Simulation summary

Within DFT (PBEsol), tetragonal SrS₃ (strontium trisulfide) in P4̄2₁m, no. 113 is found to have a θ_D^el of 342.5 K.
trigonal KLaSe₂ in P3̄m1, no. 164 was studied in DFT (PBEsol), where its θ_D^el equals 206.9 K.
Within DFT (PBEsol), tetragonal Rh₂CuAl in P4mm, no. 99 is found to have a θ_D^el of 406.9 K.
MoTaNbAl9 in Fmm2 was studied in DFT (PBEsol), where its θ_D^el equals 562.4 K.
monoclinic Na₃TaO₄ (sodium orthotantalate) in C2/m, no. 12 was studied in DFT (PBEsol), where its θ_D^el equals 456.6 K.
Within DFT (PBEsol), monoclinic Ca₂Pb₃O₈ in C2/m, no. 12 is found to have a θ_D^el of 306.8 K.
tetragonal YRh₂Sn in I4/mmm, no. 139 was studied in DFT (PBEsol), where its θ_D^el equals 306.6 K.
Within DFT (PBEsol), tetragonal ordered NaMgP₀.₅Sb₀.₅ in P4mm, no. 99 is found to have a θ_D^el of 300.2 K.
TlCdBiCl6 in P312 was studied in DFT (PBEsol), where its θ_D^el equals 122.0 K.
rhombohedral Sc₂Se₃ (scandium(III) selenide) in R3̄, no. 148 was studied in DFT (PBEsol), where its θ_D^el equals 306.6 K.
Within DFT (PBEsol), rhombohedral BeZn₃S₃Se in R3m, no. 160 is found to have a θ_D^el of 364.7 K.
Within DFT (PBEsol), tetragonal Fr₂NaH₃ in I4/mmm, no. 139 is found to have a θ_D^el of 148.5 K.
Within SevenNet-0 (machine-learned potential), rhombohedral CrAlGa₃ in R3̄m, no. 166 is found to have a θ_D^el of 347.9 K.
Zn2Ge2Bi3As in C2 was studied in DFT (PBEsol), where its θ_D^el equals 188.0 K.
Within HSE06 hybrid DFT, LaHfRh2 in P4/mmm is found to have a θ_D^el of 195.3 K.
Within DFT (PBEsol), rhombohedral ScTl₂InCl₆ in R3, no. 146 is found to have a θ_D^el of 104.9 K.